ordered Na₀.₇₅Li₀.₂₅HSe (P2); PET-OMAD-S (machine-learned potential); θD from elastic constants 128.0 K
Bi₂Ru (Pnnm); GGA-PBEsol; θD from elastic constants 255.2 K
BZrN₂Cl (I-4m2); GGA-PBEsol; θD from elastic constants 409.0 K
K₄Cu₂SbBi (Amm2); GGA-PBEsol; θD from elastic constants 154.8 K
ordered AlP₀.₅As₀.₅ (Pca2₁); PET-OMat-S (machine-learned potential); θD from elastic constants 446.9 K
AlPtW₅Ti (Pmm2); MACE-MPA-0 (machine-learned potential); θD from elastic constants 367.0 K
TiCsSe₂ (C2/c); HSE06; θD from elastic constants 130.6 K
InGaSe3 (Cc); r²SCAN; θD from elastic constants 199.1 K
Ir₅V (Cmmm); GGA-PBEsol; θD from elastic constants 464.5 K
ordered Sn₀.₇₅Si₀.₂₅O₂ (Immm); GGA-PBEsol; θD from elastic constants 560.9 K
CaFe3O4 (Pm-3m); PET-OMat-S (machine-learned potential); θD from elastic constants 402.1 K
Ni₅Ag₄ (C2/m); PET-OMat-S (machine-learned potential); θD from elastic constants 266.4 K